DFT results

the (-111) twin boundary in monoclinic HfO2 with Si substituted on a Hf site (charge 0, one solute atom per 1.32 nm²) was studied in DD-PBE0 (remark: not checked against measurements), where its impurity segregation energy at the most favourable site with respect to a substitutional lattice site in bulk HfO2 (negative = exothermic) equals -1.53 eV.